## Sc2SbS [Pnma], (210) slab
r2SCAN meta-GGA results
surface energy σ: 0.97 J m-2

## CeCd(PO4)2 [I-4m2]
the Bethe-Salpeter equation (on r²SCAN's bands) results
Bethe-Salpeter binding energy E_b of the first singlet exciton: 1.095 eV
exciton singlet–triplet splitting: 100.1 meV
f_osc (first bright exciton, optimal polarization): 0.5 per nm³
first bright exciton's total oscillator strength: 0.15 per nm³
energy difference ΔE between the first non-dark singlet state and the lowest singlet state: 0.000 meV
first bright exciton energy above S_1: 0.000 meV

## TlBaIO6 [P312]
HSE06 hybrid DFT results
net spin moment: 0.00 μB/atom

## BiInTe [Pnma]
HSE06 hybrid DFT results
computed band gap: 0.96 eV

## SrMg3GeN4 [Cm]
r²SCANh results
low-frequency dielectric constant: 14.3

## PdIr2F9 [P321]
r2SCAN meta-GGA results
enthalpy of formation: -1.52 eV atom⁻¹

## SmNbB4 [Cmmm], (010) surface
r2SCAN meta-GGA results
surface energy σ: 2.28 J m-2

## ZrTa3B4 [Pmm2]
r²SCAN, intrinsic part, bands filled at 300 K results
r2SCAN spin Hall conductivity with spin polarization parallel to the spin current: 222 ħ/e S/cm
spin Hall conductivity (r2SCAN): -827 ħ/e S/cm

## Mg2HgZnS4 [I-42m]
G0W0@r²SCAN results
computed difference between the direct and fundamental G0W0 band gaps without excitonic effects: 0.00 eV

## BiTeSe4 [P2/m]
rev-vdW-DF2 results
calculated density: 6.64 g/cm³
electronic DOS g(E_F): 0.481 per eV per atom

## SrW2O6 [Pnma]
HSE06 hybrid DFT results
maximum local moment m_max: 0.23 μ_B
magnetisation μ_0M: 0.10 T

## Cd5OS4 [I-4m2]
strained cells' stresses (r²SCAN+rVV10) results
longitudinal elastic stiffness given to AMSET: 89 GPa

## SmPdSn [Pnma]
r2SCAN meta-GGA results
mean imaginary relative permittivity ε″ due to interband transitions in the 800–2500 nm range: 20.9
spectrally averaged (700–1350 nm) volume-normalised absorption of a small nanosphere in water: 7.5 μm² per μm³
spectrally averaged (400–700 nm) volume-normalised absorption of a small nanosphere in water: 17.5 μm² per μm³

## TmAl3C3 [P63/mmc]
HSE06 hybrid DFT results
calculated density: 5.57 g/cm³
energy above the lowest-energy combination of other phases: -112 meV per atom

## Mn8Rh [I4/mmm], (001) slab
r2SCAN meta-GGA results
work function Φ: 4.21 eV

## TmPd2Si [Pnma], (211) surface
r2SCAN meta-GGA results
work function Φ: 4.14 eV